Simulation summary

* Cs2NiTeO6 (#164), at 4 GPa: DD-RSH-CAM theoretical smallest valence-to-conduction band gap at the same k-point 5.185 eV